CHCCHCO adsorbed on the Rh (100) facet; detailed balance with unit sticking on optB88-vdW//rev-vdW-DF2 (remark: the same calculation in rev-vdW-DF2 missed its lab check on binding energies); log10 of the desorption rate constant in s⁻¹ at 200 °C: -26.5; log10 of the desorption rate constant in s⁻¹ at 300 °C: -18.5; log10 of the desorption rate constant in s⁻¹ at 400 °C: -12.9